Simulation summary

* silicon adatom on the silicon-terminated (10-10) face of C40-phase NbSi2, lowest-energy displacement pattern found for the top atoms in the termination's own unit cell: r2SCAN (remark: this method missed its lab check on pure metals' adatoms) migration barrier parallel to [010] 0.97 eV, diffusion activation energy Q = E_f + E_m along [010], stoichiometric crystal at 300 °C 1.16 eV, migration barrier perpendicular to [010] 0.99 eV, diffusion activation energy normal to [010], including the defect formation energy, for the stoichiometric crystal at 300 °C 1.18 eV
* cubic diamond (carbon), substitutional Al impurity (AlC): DD-RSH-CAM d_min(Al–C), q = +1 1.78 angstrom, Δr(Al) from the lattice site, q = +1 0.01 angstrom, d_min(Al–C), q = 0 1.76 angstrom, Δr(Al) from the lattice site, q = 0 0.02 angstrom
* first transition state in the aqueous cleavage of the Si-H bond of Si(GeH3)(SiH3)2-H (a cluster model of SiGe) by F⁻, 3 further explicit waters, etchant at 1 mol/L, associative path; at this point: Si-F forms: ωB97M-V/SMD//B3LYP-D4 Wiberg bond order between the central Si and the leaving H 0.93, IAO-derived charge of the silicon center 0.26 e, partial charge on the leaving hydrogen from intrinsic atomic orbital analysis -0.12 e, Wiberg bond order of the Si–F bond being formed 0.16
* α-quartz SiO2 [P3221], N on O's site next to P on Si's site, charge -1, spin 1/2, about C1 symmetry, nucleus: P with 1 N at 1.56 Å and 3 O at 1.65 to 1.79 Å, part of the defect and with the most spin: HSE06 (remark: this charge is never the stable one; the isotropic part lacks core polarization) isotropic component of the phosphorus-31 hyperfine tensor 2833 MHz, b(³¹P) (A∥ = a + 2b) 138 MHz
* iridium [Fm-3m, No. 225], randomly distributed N interstitials, concentration of 5.8 per 100 host sites: r²SCAN on PBEsol geometries Fermi-level DOS per atom 0.88 states/(eV atom)
* polar Pca2₁ phase of HfO2 with 3.12 cat.% Ni and compensating vacancies on 1.56% of O sites, no applied stress, Hf31NiO63 quasirandom supercell (one configuration), homogeneous reversal via polar-spacer layer interchange: r²SCAN+rVV10 (remark: not checked against measurements) energy difference between the reversed and initial states at fixed dopant positions 19.8 meV per formula unit, half the switched polarization along c 50.5 μC/cm2
* the aqueous cleavage of the Si-C bond of Si(OH)3-CH=CH2 (a cluster model of a low-k film, as made or after a plasma) by OH⁻, 3 further explicit waters, etchant at 1 mol/L, associative path: ωB97M-V/C-PCM//B3LYP-D4 (remark: this method missed its lab check) Gibbs free energy of the reactant complex relative to the separated reactants at 25 °C -12.0 kJ mol⁻¹, activation free energy from the separated reactants to the first transition state (Si–O bond formation) at 25 °C 43.2 kJ mol⁻¹, ΔG of the adduct intermediate with respect to the separate reactants at 25 °C 24.3 kJ mol⁻¹, Gibbs free energy change ΔG on going from the separated reactants to the second TS (Si–C scission and hydrogen transfer) at 25 °C 89.5 kJ mol⁻¹, Gibbs free energy of the product complex relative to the separated reactants at 25 °C -95.2 kJ mol⁻¹
* clean C54-TiSi2(001), surface Si atom (bonded to Si and 4 Ti, and to O and Mo of the adsorbate; 0.1 Å below the adsorbate-free surface's top heavy atom) beside intact adsorbed MoO2Cl2, coverage = 0.64/nm2: PBEsol ΔSCF on r²SCAN+rVV10 geometries (remark: its lab check passed, but had no case like this; the thin slab distorts; the surface is metastable, as it has a lower form; partly dissociated, with a bond stretched by over 18%; at best metastable, as a reacted form is lower) binding energy of the Si 2p3/2 photoemission line (zero at the Fermi level, calibrated using one measured line) 99.64 eV, XPS chemical shift of Si 2p3/2 from the substrate component 0.48 eV